Formula, Space group, Method, Remark, Enthalpy of mixing ΔH_mix from the Cmcm end members Mg₂BiAsO₆ and Mg₂SbAsO₆ [meV atom⁻¹]
Mg₄BiSbAs₂O₁₂, "Amm2, No. 38", mBEEF, doubtful: the cell and its end members may not have kept one structure, -2.080